| Crystal | System | Functional | Remark | Result |
|---|---|---|---|---|
| amorphous indium gallium zinc oxide with an atomic ratio of In:Ga:Zn = 5:1:3 | O atom (bonded to 2 In and 1 Ga; 3.44 Å from the defect) at an O vacancy (charge +2; the missing O was bonded to 3 In and 1 Zn; nearest metals Zn at 2.2 Å, In at 2.4 Å, In at 2.5 Å, In at 2.6 Å and In at 3.0 Å) | LAK on r2SCAN geometries | such values missed their lab check; a learned potential made the glass | quadrupole coupling C_Q of ¹⁷O 5.04 MHz |
| amorphous In-Ga-O with In:Ga = 1:5 | Ga atom (bonded to 5 O; to 4 O without the defect; 3.67 Å from the defect) at an O vacancy holding one H (charge +1; as H on metal; the missing O was bonded to 1 In and 2 Ga; nearest metals Ga at 1.8 Å, In at 2.3 Å, Ga at 3.0 Å, Ga at 3.6 Å and Ga at 3.7 Å) | LAK on r2SCAN geometries | such values missed their lab check; a learned potential made the glass; includes a lasting rearrangement of the glass | quadrupole coupling C_Q of ⁷¹Ga -13.6 MHz |